Computed values

With LAK on r2SCAN geometries, we obtain for MgZnO2 (Pmc21) with Mo on 6.25% of the Mg sites (1.3×10²¹ cm⁻³) (ordered alloy, periodic array of neutral dopants, at the undoped r2SCAN lattice, site symmetry 1, no spin-orbit coupling) (remark: the same calculation in HSE06 missed its lab check; another form is close in energy, and other methods may prefer it) an a-axis optical effective mass of the pure host with the Fermi level rigidly shifted to give the same electron density of 0.496 m_e, an electron optical effective mass along b from the rigid bands of the pristine host at equal carrier density of 0.514 m_e and an optical effective mass for E ∥ c (pure host, rigid bands, equal electron count) of 0.505 m_e.
Calculations on MgZnO2:Hf (Pmc2₁, No. 26) with Hf substituting for 3.12% of the Mg (6.6×10²⁰ cm⁻³) (ordered alloy supercell, periodic charge-neutral doping, pristine r2SCAN lattice constants, SOC not included) with LAK on r2SCAN geometries (remark: the same calculation in HSE06 missed its lab check) yield an a-axis optical effective mass of the pure host with the Fermi level rigidly shifted to give the same electron density of 0.496 m_e, an electron optical effective mass along b from the rigid bands of the pristine host at equal carrier density of 0.514 m_e and an optical effective mass for E ∥ c (pure host, rigid bands, equal electron count) of 0.505 m_e.
Calculations on Re-doped β-Ga2O3 (C2/m, 8.33% of Ga sites substituted, 3.2×10²¹ cm⁻³) (r2SCAN cell dimensions of the dopant-free crystal, periodic neutral dopants on 6-coordinate sites with O ligands, spin-orbit effects excluded) with DFT-r2SCAN (remark: the same calculation in HSE06 missed its lab check; dopant states pin the Fermi level, so the carrier count is an estimate) yield an a-axis optical effective mass of the pure host with the Fermi level rigidly shifted to give the same electron density of 0.365 m_e, an electron optical effective mass along b from the rigid bands of the pristine host at equal carrier density of 0.362 m_e and a conductivity effective mass normal to a and b for the undoped host with rigid bands filled to the same electron concentration of 0.352 m_e.
Calculations on MgZnO2 (Pmc21) with Mo on 6.25% of the Zn sites (1.3×10²¹ cm⁻³) (ordered alloy, periodic array of neutral dopants, at the undoped r2SCAN lattice, site symmetry 1, no spin-orbit coupling) with DFT-r2SCAN (remark: the same calculation in HSE06 missed its lab check; another form is close in energy, and other methods may prefer it; dopant states pin the Fermi level, so the carrier count is an estimate) yield an a-axis optical effective mass of the pure host with the Fermi level rigidly shifted to give the same electron density of 0.353 m_e, an electron optical effective mass along b from the rigid bands of the pristine host at equal carrier density of 0.372 m_e and an optical effective mass for E ∥ c (pure host, rigid bands, equal electron count) of 0.362 m_e.
With TASK on r2SCAN geometries, we obtain for MgZnO2 (Pmc21) with Sb on 6.25% of the Zn sites (1.3×10²¹ cm⁻³) (ordered alloy, periodic array of neutral dopants, at the undoped r2SCAN lattice, site symmetry m, no spin-orbit coupling) (remark: the same calculation in HSE06 missed its lab check; another form is close in energy, and other methods may prefer it; dopant states pin the Fermi level, so the carrier count is an estimate) an a-axis optical effective mass of the pure host with the Fermi level rigidly shifted to give the same electron density of 0.447 m_e, an electron optical effective mass along b from the rigid bands of the pristine host at equal carrier density of 0.474 m_e and an optical effective mass for E ∥ c (pure host, rigid bands, equal electron count) of 0.460 m_e.